Simulation summary

Compound  Symmetry  System  Method  Remark  Result
cubic VW  Pm-3m  -  HISS  -  mean atomic volume 14.2 A^3/atom
cubic SrCa3O4  Pm-3m  under biaxial strain of +1% in the (001) plane  r2SCAN  -  mean atomic volume 14.9 A^3/atom
orthorhombic Sr2Mg2SiGe  Pmc2_1  -  LDA  -  enthalpy of mixing ΔH_mix from the Pnma end members SrMgSi and SrMgGe -0.019 meV atom⁻¹
tetragonal Mg2SiGeAs4  I-4  -  HSEsol  doubtful: it includes the strain energy of another functional's geometry  enthalpy of mixing ΔH_mix from the I-42d end members MgSiAs2 and MgGeAs2 -0.419 meV atom⁻¹
trigonal Pb2CdI6  P-31m  under 3 GPa pressure  HSE06+D3  -  calculated band-gap energy 2.59 eV
orthorhombic HfSnS4  Pnc2  -  PET-OMAD-S (machine-learned potential)  -  mean atomic volume 21.7 A^3/atom
Al2BPAs2  P3m1  -  HSE06  -  calculated band-gap energy 1.13 eV
monoclinic Rb2CaThSe4  P2/m  -  r2SCAN  -  lowest optical phonon frequency at Γ (imaginary shown as negative) 57.03 cm-1; ε_∞ (isotropic average) 4.529; n_∞ (orientational average) 2.128